DFT results

When a single Al adatom on a 1-ML pseudomorphic Al film on Cu(111) is calculated with DFT-PBEsol (remark: the same calculation in r2SCAN+rVV10 missed its lab check on metal adatoms; the adatom is metastable, as it's lower once it enters or rearranges the surface; the adatom is partly embedded, or the surface buckles under it; the added element's arrangement is assumed), the adatom adsorption energy, E_ads = E(slab+atom) − E(slab) − E(atom) is -3.227 eV.
When Au/Ru(0001) (single adatom, 1 ML H in fcc hollows) is calculated with r²SCAN+rVV10 (remark: this method missed its lab check on metal adatoms), the adatom adsorption energy, E_ads = E(slab+atom) − E(slab) − E(atom) is -2.415 eV.
We ran HSE06+D3(BJ)//r²SCAN+rVV10 on the Ni monomer on monolayer WSe2 (remark: the same calculation in r2SCAN+rVV10 missed its lab check on metal adatoms) and found that its adatom adsorption energy, E_ads = E(slab+atom) − E(slab) − E(atom) is -1.924 eV.
When a single Mo adatom on Mo(110) with Sn in a quarter of its top layer is calculated with r²SCAN+rVV10 (remark: this method missed its lab check on metal adatoms; the added element's arrangement is assumed), the adatom adsorption energy, E_ads = E(slab+atom) − E(slab) − E(atom) is -4.056 eV.
We ran HSE06+D3(BJ)//r²SCAN+rVV10 on an isolated Rh adatom on F-passivated Si(111) with one F per top-layer Si atom (remark: the same calculation in r2SCAN+rVV10 missed its lab check on metal adatoms; it lies within the top layers, so is no ordinary adatom; may depend on the cell and k-mesh; an idealized termination) and found that its adatom adsorption energy, E_ads = E(slab+atom) − E(slab) − E(atom) is -4.286 eV.
When a single Mo adatom on Rh(111) with a quarter monolayer of O is calculated with DFT-PBEsol (remark: the same calculation in r2SCAN+rVV10 missed its lab check on metal adatoms; the adatom is metastable, as it's lower once it enters or rearranges the surface; the added element's arrangement is assumed), the adatom adsorption energy, E_ads = E(slab+atom) − E(slab) − E(atom) is -6.442 eV.
We ran HSE06+D3(BJ)//r²SCAN+rVV10 on the Cu monomer on monolayer MoS2 (remark: the same calculation in r2SCAN+rVV10 missed its lab check on metal adatoms) and found that its adatom adsorption energy, E_ads = E(slab+atom) − E(slab) − E(atom) is -1.463 eV.
We ran RPBE on a single Cu adatom on one layer of pseudomorphic Ag on W(110) (remark: the same calculation in r2SCAN+rVV10 missed its lab check on metal adatoms; the clean slab's structure differs between functionals; the added element's arrangement is assumed) and found that its adatom adsorption energy, E_ads = E(slab+atom) − E(slab) − E(atom) is -2.233 eV.
We ran RPBE on a single ruthenium adatom on iridium (111) subjected to 1.5% in-plane biaxial compression (remark: the same calculation in r2SCAN+rVV10 missed its lab check on metal adatoms) and found that its adatom adsorption energy, E_ads = E(slab+atom) − E(slab) − E(atom) is -4.182 eV.
We ran HSE06+D3(BJ)//r²SCAN+rVV10 on a single Cu adatom on diamond(111), with one H on each top C atom (remark: the same calculation in r2SCAN+rVV10 missed its lab check on metal adatoms; a lower site between the capping atoms may have been missed) and found that its adatom adsorption energy, E_ads = E(slab+atom) − E(slab) − E(atom) is -0.345 eV.
When an isolated Mo adatom on Ta(110) with 25% Ir in the top layer is calculated with r²SCAN+rVV10 (remark: this method missed its lab check on metal adatoms; the added element's arrangement is assumed), the adatom adsorption energy, E_ads = E(slab+atom) − E(slab) − E(atom) is -4.885 eV.
We ran r²SCAN+rVV10 on an isolated W adatom on the bare MgO(100) surface (remark: this method missed its lab check on metal adatoms) and found that its adatom adsorption energy, E_ads = E(slab+atom) − E(slab) − E(atom) is -1.375 eV.
When Al/Co(0001) (single adatom) is calculated with RPBE (remark: the same calculation in r2SCAN+rVV10 missed its lab check on metal adatoms), the adatom adsorption energy, E_ads = E(slab+atom) − E(slab) − E(atom) is -3.124 eV.
We ran r²SCAN+rVV10 on an isolated F adatom on the bare GaN(10-10) surface (remark: not checked against measurements) and found that its adatom adsorption energy, E_ads = E(slab+atom) − E(slab) − E(atom) is -3.955 eV.
We ran RPBE on an isolated Rh adatom on the bare TaC(100) surface (remark: the same calculation in r2SCAN+rVV10 missed its lab check on metal adatoms) and found that its adatom adsorption energy, E_ads = E(slab+atom) − E(slab) − E(atom) is -4.245 eV.
We ran DFT-PBEsol on Pd/Ag(111) (single adatom) (remark: the same calculation in r2SCAN+rVV10 missed its lab check on metal adatoms) and found that its adatom adsorption energy, E_ads = E(slab+atom) − E(slab) − E(atom) is -2.974 eV.
When Au/Pt(111) (single adatom) is calculated with DFT-PBEsol (remark: the same calculation in r2SCAN+rVV10 missed its lab check on metal adatoms), the adatom adsorption energy, E_ads = E(slab+atom) − E(slab) − E(atom) is -3.222 eV.
When an isolated Mo adatom on the clean (010) surface of NiSi (space group Pnma, shortest axis b) is calculated with r²SCAN+rVV10 (remark: this method missed its lab check on metal adatoms; the thin slab distorts; the surface is metastable, as it has a lower form), the adatom adsorption energy, E_ads = E(slab+atom) − E(slab) − E(atom) is -5.262 eV.
We ran RPBE on a single Ru adatom on θ-TaN(0001), with a full layer of NH in the places of the next N (remark: the same calculation in r2SCAN+rVV10 missed its lab check on metal adatoms; the adatom is metastable, as it's lower once it enters or rearranges the surface; it has partly or wholly broken a bond of the surface; an idealized termination) and found that its adatom adsorption energy, E_ads = E(slab+atom) − E(slab) − E(atom) is -2.472 eV.
When one manganese atom adsorbed on the bare (0001) face of β-phase Si3N4 is calculated with rev-vdW-DF2 (remark: the same calculation in r2SCAN+rVV10 missed its lab check on metal adatoms; the surface is metastable, as it has a lower form), the adatom adsorption energy, E_ads = E(slab+atom) − E(slab) − E(atom) is -4.255 eV.
When O/Al(111) (single adatom) is calculated with DFT-PBEsol (remark: not checked against measurements), the adatom adsorption energy, E_ads = E(slab+atom) − E(slab) − E(atom) is -7.831 eV.